{"compound": "amorphous SiO2 with 4.1 OH per 100 Å² of surface", "system": "reaction O-[C3H9Si]* + Ru(acac)2(CO)2 → O-Ru(acac)(CO)2* + [C3H9Si]acac (Ru(acac)2(CO)2 = bis(acetylacetonato)dicarbonylruthenium) at a full inhibitor layer of (dimethylamino)trimethylsilane (bound by SiMe3(NMe2) + H* → SiC3H9* + C2H7N; 2.8 per nm²), 1.45 nm² cell, gas at 10 Pa", "method": "transition-state theory on HSE06-D3(BJ)//r²SCAN+rVV10", "remark": "not checked against measurements; from a constrained structure, not a true saddle; one patch of a glass that a learned potential made; the slab has a lower form; with estimated vibrations", "decadic logarithm of the rate coefficient in s⁻¹ for reaction out of the adsorbed state at 250 °C": -28.4}
{"compound": "dissociative electron attachment to gas-phase Ti(SiH3)Cl3 yielding Ti(SiH3)Cl2⁻ + Cl", "method": "PBE0-D3(BJ)//ωB97X-D3(BJ)", "remark": "not checked against measurements", "thermochemical threshold at 0 K [eV]": 1.98}
{"compound": "the reaction Ru(chd)(CO)2* → Ru(CO)2* + chd* on Ru(10-11)", "system": "chd: 1,3-cyclohexadiene", "method": "optB88-vdW//rev-vdW-DF2", "remark": "the same calculation in rev-vdW-DF2 missed its lab check; only an estimate, as no saddle converged", "forward barrier Ea,fwd, referenced to the adsorbed reactant [eV]": 0.67}
{"compound": "corundum (Al2O3)", "system": "O vacancy, charge +2, atom: Al with 5 O at 1.78 to 1.94 Å, 2.2 Å from the defect", "method": "r2SCAN", "QTAIM atomic charge of Al in the ground state [e]": 2.48, "Al Bader charge variation ΔQ with respect to the perfect lattice [e]": -0.03}
{"compound": "hexagonal Co", "space_group": "#194", "system": "free-standing [10-10] NW (diameter 0.56 nm), 10 atoms per repeat", "method": "PBEsol", "remark": "a lower magnetic state may have been missed", "largest local magnetic moment on any atom [μB]": 1.89, "minimum local magnetic moment (negative if antiparallel to the largest) [μB]": 1.71, "Σμ_i over all atoms in the 10-atom cell [μB]": 17.86}
{"compound": "aqueous conversion of [PbCl(OH)(H2O)2] (seesaw, singlet) to [PbCl(OH)] (bent, singlet)", "system": "balanced by liquid water", "method": "PBE0-D3(BJ)/SMD//B3LYP-D4 with no outer waters", "remark": "not checked against measurements", "ΔG° at 25 °C [kJ mol⁻¹]": -2.9}
{"compound": "SiCl3OH adsorbate on the silicon-terminated (112) face of tetragonal-phase MoSi2", "method": "r²SCAN+rVV10//rev-vdW-DF2", "remark": "the same calculation in rev-vdW-DF2 missed its lab check", "adsorption energy E_ads (negative = bound) [eV]": -0.59, "energy of formation from H2O(g), SiH4(g), HCl(g) and H2(g) [eV]": -4.08}
{"compound": "gaseous GaMe(nBu)", "system": "name: butyl(methyl)gallium", "method": "ωB97M-V without VV10//ωB97X-D3(BJ)", "permanent dipole moment [D]": 0.94}